## rock-salt SrTe in Fm-3m, uniaxially strained by -1% along [111]
DFT-PBEsol results
volume: 35.9 A^3/atom

## Al3V3N8 in P-6
DFT (LDA) results
remark: without LO-TO splitting
highest phonon wavenumber at q = 0 (without LO–TO splitting): 954 cm^-1

## zincite (ZnO)
DFT-PBE results
ΔEf: -1.44 eV per atom
measured: formation enthalpy = -350 kJ/mol (wurtzite, 300 K)

## LaAgOS in P3m1, +1.6% biaxial strain in the (0001) plane
DFT-PBE results
relative change in the (0001) interplanar spacing: -0.517 %